Computed values

We ran r2SCAN meta-GGA on a (110)-oriented surface of orthorhombic BaCu2Se2 and found that its surface energy is 0.55 J/m².
When Ca2In2La2N (space group I4/mmm) is calculated with HSE06 hybrid DFT, the density is 4.74 g/cm³ and the energy above competing phases is 190 meV/atom.
We ran DFT (PBEsol) on the (11-23) surface of LiNbO3-type ZnSnO3 (space group R3c) (remark: may be polar) and found that its surface energy is 1.55 J/m².
We ran RPBE against the same mixture relaxed again on Al3Ca3N5 (space group P-1) (compare: mixture) and found that its energy in RPBE above the mixture of its competing phases is -7 meV per atom.
When MgB4 (space group Pnma) is calculated with HSE06 hybrid DFT, the lattice thermal conductivity in its best direction at 300 K by the Boltzmann equation in HSE06 is 17.83 W/(m K).
When Ga2SSe (space group P3m1) is calculated with r2SCAN meta-GGA, the calculated Kane energy of the transition across the least direct gap is 0.66 eV.
When Ga4HgP4Se (space group Cm) is calculated with HSE06 hybrid DFT, the calculated least direct gap is 2.00 eV, the calculated band gap with spin-orbit coupling is 1.95 eV, the density is 5.19 g/cm³ and the energy above competing phases is 22 meV/atom.
We ran r²SCAN+rVV10 on AgRuSn4 (space group I4/mcm) and found that its net moment is 0.00 μB per atom.
We ran r2SCAN meta-GGA on Co6Fe (space group R-3) and found that its volume is 10.9 Å³ per atom.
We ran DFT (PBEsol) on CuIn5S4Se4 (space group P-42m) (temperature: 300) and found that its lattice thermal conductivity in its best direction at 300 K by the Boltzmann equation in PBEsol is 3.62 W/(m K), its mean lattice thermal conductivity with one isotope of each element at 300 K by the Boltzmann equation in PBEsol is 3.40 W/(m K), its share of the heat-carrying phonons' scattering that is by four-phonon collisions at 300 K by the Boltzmann equation in PBEsol is 19.4 %, its free path beyond which half of the heat is carried at 300 K by the Boltzmann equation in PBEsol is 55.1 nm, its lattice thermal conductivity along a at 300 K by the Boltzmann equation in PBEsol is 3.62 W/(m K) and its lattice thermal conductivity along b at 300 K by the Boltzmann equation in PBEsol is 3.62 W/(m K).
When Cd3TeS2 (space group Cc) is calculated with r2SCAN meta-GGA, the lattice thermal conductivity in its best direction at 300 K by the Boltzmann equation in r2SCAN is 4.55 W/(m K).
When Cr3Mo (space group Cmcm) is calculated with r2SCAN meta-GGA, the root-mean-square Fermi velocity is 6.09 10⁵ m/s, the plasma frequency along a is 3.95 eV, the plasma frequency along b is 4.00 eV and the plasma frequency along c is 3.94 eV.
When Gd2Cl3 (space group C2/m) (temperature: 300) is calculated with HSE06 hybrid DFT (remark: without scattering by spins), the lattice thermal conductivity in its best direction at 300 K by the Boltzmann equation in HSE06 is 4.85 W/(m K), the mean lattice thermal conductivity with one isotope of each element at 300 K by the Boltzmann equation in HSE06 is 2.79 W/(m K), the lattice thermal conductivity along a at 300 K by the Boltzmann equation in HSE06 is 0.98 W/(m K), the lattice thermal conductivity along b at 300 K by the Boltzmann equation in HSE06 is 4.85 W/(m K) and the lattice thermal conductivity along c at 300 K by the Boltzmann equation in HSE06 is 1.57 W/(m K).
When ternary skutterudite Rh2Ge3Se3 (space group R-3) is calculated with phonons at Γ and the response to a field (r²SCAN), the static permittivity, as AMSET was given it is 22.0 and the polar phonon's effective energy is 26 meV.
We ran r2SCAN meta-GGA on HgLi2O4Si (space group I-42m) and found that its lattice thermal conductivity in its best direction at 300 K by the Boltzmann equation in r2SCAN is 4.77 W/(m K).
We ran r2SCAN meta-GGA on a (100)-oriented surface of CoTc8 (space group I4/mmm) (remark: perhaps lowered by a distortion) and found that its surface energy is 2.32 J/m².